Calculated properties

Task: estimate the r2SCAN meta-GGA result for NbTi9 (P-6m2) (uniaxial strain ∥ [0001]: +1.5%).
Answer: avg. transverse strain εT -0.414 %

Task: estimate the DFT (PBE) result for K2CO3 (P63/mmc) (+1.5% uniaxial strain along [0001]).
Answer: avg. transverse strain εT -0.310 %

Task: estimate the DFT (PBEsol) result for SnNaN (P63mc) (uniaxial strain ∥ [0001]: -2%).
Answer: avg. transverse strain εT 0.184 %

Q: What does DFT (PBE) give for ordered ZnS0.5Te0.5 (R3m) (uniaxial strain ∥ [0001]: +0.75%)?
A: The avg. transverse strain εT is -0.178 %.

Task: estimate the DFT (PBE) result for ordered Hf0.5Zr0.5O2 (P-4m2) (uniaxial strain ∥ [110]: +1.6%).
Answer: avg. transverse strain εT -0.299 %

Task: estimate the DFT (PBEsol) result for MnCoSeTe (P3m1) (+1.5% uniaxial strain along [0001]).
Answer: avg. transverse strain εT -0.618 %

Task: estimate the DFT (PBE) result for NbTaLi2O6 (R3) (uniaxial strain ∥ [0001]: -1.6%).
Answer: avg. transverse strain εT 0.432 %

Q: What does DFT (PBEsol) give for Co8Mo2NbTa (P3m1) (uniaxial strain ∥ [1-100]: +2%)?
A: The avg. transverse strain εT is -0.519 %.